Computed values

LAK on r2SCAN geometries run on InGaZnO4 in the amorphous state, Ga atom (bonded to 4 O; 3.92 Å from the defect) at an O vacancy holding two H (charge 0; as two H on metals; the missing O was bonded to 2 Ga and 1 Zn; nearest metals Ga at 1.9 Å, Zn at 2.1 Å, Ga at 2.5 Å, Ga at 3.1 Å and Zn at 3.4 Å) (remark: such values missed their lab check; a learned potential made the glass) finished: quadrupole interaction constant C_Q of the ⁷¹Ga nucleus = -10.1 MHz
LDA run on an SnS-type monolayer of GeS, at -4% biaxial strain, relaxed from a polar start (remark: not checked against measurements) finished: lattice parameter (armchair) = 3.806 angstrom, lattice parameter in the zigzag direction = 3.566 angstrom, vertical distance between the topmost and bottommost atoms = 2.41 angstrom, off-center displacement of the metal ions along the armchair axis = 0.206 angstrom, 2D in-plane polarisation = 314 pC/m, Z_eff per metal atom over its polar displacement = 6.5 e
ωB97M-V//ωB97X-D3(BJ) run on gas-phase dissociative electron attachment e⁻ + InH(OEt) → In(OEt)⁻ + H (remark: not checked against measurements) finished: minimum energy thermochemically required for the reaction at 0 K = 0.76 eV
ωB97X-D3(BJ) run on gaseous As(OMe)2⁻, singlet, anion of: dimethoxoarsenic finished: centre-to-ligand As–O distance = 1.862 angstrom, O-As-O bond angle = 96 degrees
HSE06 ΔSCF run on SiO2 on the polar faces of 4H-SiC (model 4), mean line of the regular Si atoms inside the amorphous SiO2 in a stack (remark: one small model of the interface; the frozen core made Si's shifts 12% too large in test molecules; includes this model's interface dipole) finished: EB − ⟨EB⟩ for Si 2p (average taken inside the 4H-SiC) = 2.81 eV
r2SCAN-D4//ωB97X-D3(BJ) run on the gas-phase dissociative electron attachment e⁻ + Ru(CO)5 → Ru(CO)4⁻ + CO (remark: not checked against measurements) finished: minimum energy thermochemically required for the reaction at 0 K = -0.63 eV
PBEsol ΔSCF on r2SCAN+rVV10 geometries run on α-cristobalite SiO2(101) with 4.9 single silanols per nm², O atom (in H3O3Si; bonded to 2 O) of the adsorbed product of the step O-SiH3* + O3 → O-SiH2(OOOH)* (earlier: SiH3(NiPr2) binds at O-H and loses NiPr2 as HNiPr2), coverage 0.61 per nm² (remark: not checked against measurements; the product may have lower forms; less sure, as electrons probably drifted into a level that the hole pulls down) finished: core-level O 1s binding-energy shift (relative to O bonded to 2 O in gaseous O3) = -6.19 eV
G0W0@r2SCAN + r2SCAN+rVV10 relaxation energies run on monoclinic As2Se3, P_i (remark: a lower state may be missing; a charge may not be stable; not converged with the cell's size; not checked against measurements) finished: (+/0) CTL above the VBM = 0.90 eV, (0/−) CTL above the VBM = 0.92 eV
r2SCAN on HSE06 geometries run on HfZrO4 (Pc), La on Zr's site, polar orthorhombic phase, Hf and Zr in alternate (001) planes, charge +1, spin 1, about C1 symmetry, nucleus: Hf with 7 O at 2.02 to 2.27 Å, 7.73 Å from the atom with the most spin (remark: a lower, rearranged state exists; the defect's images may have set the spin's place; the isotropic part lacks core polarization) finished: ¹⁷⁷Hf isotropic hyperfine parameter a_iso = 6.42 MHz, dipolar ¹⁷⁷Hf hyperfine coupling constant T (A∥ = a_iso + 2T) = 2.50 MHz
r2SCAN run on Σ65 (11 3 0)[001] symmetric tilt grain boundary in bcc Mo (remark: not checked against measurements) finished: work of separation into two free surfaces = 4.64 J/m^2
collision-limit rate theory on PBE0-D3(BJ)//ωB97X-D3(BJ) run on the gas-phase reaction Hf(N(CH3)2)4 + SiH(NH2)3 → HfH(N(CH3)2)3 + Si(NH2)3(N(CH3)2), second reactant: a molecular model of a hydride on nitride; surface modeled: silicon nitride (remark: not checked against measurements; no saddle was found, and the real rate may be far lower) finished: upper bound on log10(k∞/cm³ molecule⁻¹ s⁻¹) at 100 °C = -13.9, upper bound on log10(k∞/cm³ molecule⁻¹ s⁻¹) at 200 °C = -13.0, upper bound on log10(k∞/cm³ molecule⁻¹ s⁻¹) at 300 °C = -12.4, upper bound on log10(k∞/cm³ molecule⁻¹ s⁻¹) at 400 °C = -12.0
ωB97M-V//ωB97X-D3(BJ) run on the gas-phase dissociative electron attachment e⁻ + C2F3Cl → CFClCF + F⁻, parent molecule: chlorotrifluoroethylene (remark: not checked against measurements) finished: minimum energy thermochemically required for the reaction at 0 K = 2.16 eV
r2SCAN run on wurtzite Al0.75Sc0.25N co-doped with Ca on 2.08% of cation sites and O on 2.08% of anion sites, zero external stress, random alloy modelled by one Al35Sc12CaN47O SQS (remark: the same calculation in r2SCAN+rVV10 missed its lab check) finished: kt2 (electromechanical coupling) = 15.8 %
HSE06 run on an O vacancy with added 2 F near the interface of amorphous SiO2 on amorphous InGaZnO4, 6.4 Å into the amorphous InGaZnO4 from interface 1 (remark: one site in one model; a nearby site is lower; a lower state of another sort isn't counted; a lower structure may be missing; not checked against measurements) finished: binding energy of 2 F relative to free atoms (positive = bound), with the Fermi level at the valence band maximum of amorphous InGaZnO4 = 4.00 eV, Eb relative to 2 free F atoms (positive if bound), EF at midgap of a-InGaZnO4 = 6.62 eV, binding energy of 2 F relative to free atoms (positive = bound), with the Fermi level at the conduction band minimum of amorphous InGaZnO4 = 9.25 eV
RPBE on r2SCAN geometries run on Cu (Fm-3m), As on Cu's site at the top of the slip by 1/2[1-10] on (110) (remark: not checked against measurements) finished: ΔE_seg (site adjacent to the fault plane, nearest position, negative = segregation favored) = -0.360 eV
PBEsol run on isolated Ta atom on Ru(0001) precovered with 1 ML of fcc-site H, incl. any reaction with the surface (remark: the same calculation in r2SCAN+rVV10 missed its lab check; it reacts with the surface, and a lower structure may well be missing) finished: energy released on adsorbing a free atom from vacuum (positive if exothermic) = 7.16 eV
RPBE on rescaled PBEsol geometries run on NiSi2, B-steps, running along a close-packed direction with triangular microfacets, on the (111) surface, fluorite structure, unreconstructed, terrace ending in a whole Si-Ni-Si layer, one layer high, from the vicinal (553) surface with terraces 14.3 Å wide, third lowest-energy edge termination in PBEsol at midway chemical potentials, whose least coordinated atom is Si with 4 neighbours, with 1 more Si atom per period than the crystal and its terraces would have (remark: rough, as it depends on the slab's thickness; such dipoles came out smaller than the few measured ones) finished: electric dipole moment of one repeat length of step (positive for work function change ΔΦ < 0) = -0.316 D
r2SCAN on r2SCAN+rVV10 geometries run on bare Si(100) slab with p(2×2) dimer buckling, Si atom (bonded to O and 3 C) of intact adsorbed SiMe3(OMe), surface concentration Γ = 0.85 nm⁻² (remark: at best metastable, as a reacted form is lower) finished: ground-state q_Bader(Si) = 2.87 e, q_Bader(Si) with the core hole (hole charge included) = 2.06 e, ΔN_Bader of the adsorbate (core-hole state minus ground state, overestimates charge transfer) = 0.18
B2GP-PLYP-D3(BJ)//ωB97X-D3(BJ) run on gas-phase dissociation InCpCl2 → InCpCl + Cl (remark: not checked against measurements) finished: dissociation energy at 0 K = 3.61 eV
transition-state theory with Eckart tunneling on PBE0-D3(BJ)//ωB97X-D3(BJ) run on gas-phase reaction HfCpCl3 + HOSiH2OSiH2OH → Hf(OSiH2OSiH2OH)Cl3 + CpH, path: direct proton transfer from the second OH; second reactant: a molecular model of a pair of neighbouring silanols; surface modeled: silica (remark: not checked against measurements) finished: log₁₀ of the rate coefficient in cm³ molecule⁻¹ s⁻¹ at 100 °C in the high-pressure limit = -20.9, log₁₀ of the rate coefficient in cm³ molecule⁻¹ s⁻¹ at 200 °C in the high-pressure limit = -20.3, log₁₀ of the rate coefficient in cm³ molecule⁻¹ s⁻¹ at 300 °C in the high-pressure limit = -19.9, log₁₀ of the rate coefficient in cm³ molecule⁻¹ s⁻¹ at 400 °C in the high-pressure limit = -19.5
r2SCAN with half a core hole run on amorphous In-Ga-Zn-O (In:Ga:Zn = 3:1:2), O atom (of a hydroxyl; neighbours Zn at 2.01 Å (which has 5 O), Zn at 2.04 Å (4 O), Zn at 2.08 Å (5 O); H at 1.007 Å; 1.01 Å from the defect) at interstitial H (charge +1; as a hydroxyl; nearest metals Zn at 2.3 Å, Zn at 2.3 Å, Zn at 2.5 Å, In at 2.6 Å and In at 2.7 Å), broadening of 1 eV, energy axis shifted so the ZnO peak matches experiment (remark: not checked against measurements; a learned potential made the glass) finished: O K-edge peak absorption cross section (single peak) = 1.43 Mb
LDA run on anatase TiO2 co-doped with 1 Al and 1 Ta on Ti sites per 8 formula units, lowest in energy of the arrangements tried, relaxed to σij = 0, P-42m space group, indexed on the ideal anatase cell with a ≤ b (remark: not checked against measurements) finished: unit-cell dimension a = 3.739 angstrom, lattice constant b = 3.739 angstrom, c-axis lattice constant = 9.511 angstrom, V per formula unit = 33.25 Å³
one-shot HSE06 on r2SCAN+rVV10 orbitals and geometries run on vacuum-separated HfO2 (011) slab containing 8 cation layers and constructed from the monoclinic structure (space group P21/c), 5 H2O(ads) per side per cell, cell area 37 Å² (remark: not checked against measurements; some molecules are loosely bound and turn easily; sensitive to the arrangement of H; the k-mesh can miss a band edge) finished: energy from the valence band maximum to the vacuum level (average of both surfaces) = 6.22 eV, χ (mean of both faces) = 0.76 eV, calculated E_gap (counting any surface states) = 5.5 eV
ωB97M(2)//PBE0-D3(BJ) run on gas-phase reaction SnCl2(SMe2) → SnCl2 + Me2S (remark: not checked against measurements) finished: bond strength as the dissociation enthalpy at T = 298 K = 81.0 kJ/mol
a collision-limit estimate on r2SCAN-D4//PBE0-D3(BJ) run on gas-phase reaction RuCpH(CO)2 → RuCp(CO)2 + H (remark: not checked against measurements) finished: upper limit of log10 k∞ (k∞ in s⁻¹) at 200 °C = -17.2, upper limit of log10 k∞ (k∞ in s⁻¹) at 300 °C = -11.3, upper limit of log10 k∞ (k∞ in s⁻¹) at 400 °C = -7.1
transition-state theory on r2SCAN+rVV10 run on bare (100) face of TiN, reaction [C2H6N]* + Ru(tmm)(CO)3 → [C2H6N]Ru(tmm)(CO)2* + CO (Ru(tmm)(CO)3 = tricarbonyl(trimethylenemethane)ruthenium) at a full inhibitor layer of bis(dimethylamino)dimethylsilane (bound by SiMe2(NMe2)2 → SiC4H12N* + C2H6N*; 1.1 per nm²), at a gas pressure of 10 Pa, in a 1.78 nm² simulation cell (remark: not checked against measurements; its electronic state is in doubt; other bonds change too; with estimated vibrations) finished: log10 of the net rate per site in s⁻¹ at 150 °C, ignoring competing reactions = -19.5, log10 of the net rate per site in s⁻¹ at 250 °C, ignoring competing reactions = -15.7, log10 of the net rate per site in s⁻¹ at 350 °C, ignoring competing reactions = -13.1
r2SCAN+rVV10 run on one Ta atom on free-standing pristine monolayer 1T-PtS2, where it lands (remark: the spin state depends on the k-mesh) finished: Hirshfeld atomic spin moment, Ta = 0.14 μ_B, spin moment of the whole cell (N↑ − N↓) = 1 μ_B
transition-state theory on RPBE run on single aluminum adatom at the B-type step edge, with its triangular microfacet, on cobalt (0001) (remark: the same calculation in r2SCAN+rVV10 missed its lab check on barriers; only a scale, as the barrier is under 3 kT) finished: rate constant k(25 °C) per path for terrace hops = 3.3e+11 s⁻¹, rate constant k(100 °C) per path for terrace hops = 4.8e+11 s⁻¹, rate constant k(250 °C) per path for terrace hops = 7.4e+11 s⁻¹, rate constant k(400 °C) per path for terrace hops = 9.5e+11 s⁻¹
LDA + Kubo-Greenwood on PBEsol geometries run on tetragonal Mo2N (I41/amd, no. 141), Mo lattice sites left vacant at random, 5% of Mo sites, equivalent to 3.1 per 100 total lattice sites, no thermal vibrations, isotropic average (remark: not checked against measurements; the perfect host distorts too; even the perfect host changes shape in PBEsol, so it may not keep this structure) finished: residual (zero-temperature) resistivity = 90.1 uOhm cm, ratio of residual resistivity ρ0 to defect content = 29 μΩ cm per % of sites
HSE06 on r2SCAN geometries run on In2O3 in the amorphous state, In atom (bonded to 5 O; 3.21 Å from the defect) at interstitial H (charge -1; as a hydroxyl; nearest metals In at 2.6 Å, In at 2.7 Å, In at 3.0 Å, In at 3.2 Å and In at 3.2 Å) (remark: such values missed their lab check, which had only other elements; a learned potential made the glass; it may ionize in a larger cell; metals trap two of the electrons, and in HSE06 such forms are almost never as stable as charge +1; includes a lasting rearrangement of the glass) finished: quadrupole coupling constant C_Q of ¹¹⁵In = 210 MHz
PBE0-D3(BJ)//ωB97X-D3(BJ) run on the gas-phase dissociative electron attachment e⁻ + ZnClBr → ZnCl + Br⁻ (remark: not checked against measurements) finished: minimum energy thermochemically required for the reaction at 0 K = 0.55 eV
RPBE//r2SCAN+rVV10 run on initially bare Ge(100), with buckled dimers (p(2×2)), after adsorbing 7.8 H per nm², removal of one surface atom as GeH4(g), 1.28 nm² cell (remark: not checked against measurements; a rebuilt layer, which a real surface needn't reach; an upper bound) finished: removal energy at the easiest site found, with any ligands taken from the surface = 2.36 eV